Calculated properties

Ir(acac)3(ads) → Ir(acac)2(ads) + acac(ads) on NH-precovered Ir(111) (3.7 NH/nm²), 1.61 nm² cell, acac: acetylacetonate by harmonic transition-state theory on rev-vdW-DF2 (remark: this method missed its lab check on clean surfaces' barriers; the layer has a lower arrangement that the search missed; the search may have missed a lower arrangement of the layer; may be too fast, as any rise to the separated fragments isn't counted) => base-10 logarithm of the forward reaction rate constant in s⁻¹ at 200 °C -2.9, base-10 logarithm of the forward reaction rate constant in s⁻¹ at 300 °C 0.0, base-10 logarithm of the forward reaction rate constant in s⁻¹ at 400 °C 2.0
reaction Rh(EtCp)(chd)* + H* → Rh(chd)* + EtCpH* on Rh(211), EtCpH: 1-ethylcyclopentadiene, chd: 1,3-cyclohexadiene by harmonic transition-state theory on RPBE//rev-vdW-DF2 (remark: an adsorbate's ring lies on the surface, and has nearly left its metal; the path may rise further; only an estimate, as no saddle converged) => log10 of the forward rate constant in s⁻¹ at 200 °C, per site at unit coverages -16.5, log10 of the forward rate constant in s⁻¹ at 300 °C, per site at unit coverages -11.2, log10 of the forward rate constant in s⁻¹ at 400 °C, per site at unit coverages -7.5
the reaction Ru(acac)2(CO)2* + O* → Ru(CH3C(O)CHC(CH2)O)(acac)(CO)2* + OH* on Ru(10-11), acac: acetylacetonate by harmonic transition-state theory on r2SCAN+rVV10//rev-vdW-DF2 (remark: the same calculation in rev-vdW-DF2 missed its lab check on barriers) => log10 of the forward rate constant in s⁻¹ at 200 °C, per site at unit coverages -0.6, log10 of the forward rate constant in s⁻¹ at 300 °C, per site at unit coverages 1.8, log10 of the forward rate constant in s⁻¹ at 400 °C, per site at unit coverages 3.4, log10(k$_{rev}$/s⁻¹) at 300 °C, per site at unit coverages -1.5
step N$_2$H$_4$* + F* → NH$_2$NH* + HF* on Mo(321) with a preadsorbed F coverage of 10.8 nm⁻², slab area 1.11 × 10⁻¹⁴ cm² per cell by harmonic transition-state theory on optB88-vdW//rev-vdW-DF2 (remark: the same calculation in rev-vdW-DF2 missed its lab check on clean surfaces' barriers; the layer rearranges into a higher form than its reference, and a lower one may exist) => log10 of the forward rate constant in s⁻¹ at 200 °C, per site at unit coverages 3.2, log10 of the forward rate constant in s⁻¹ at 300 °C, per site at unit coverages 4.8, log10 of the forward rate constant in s⁻¹ at 400 °C, per site at unit coverages 5.9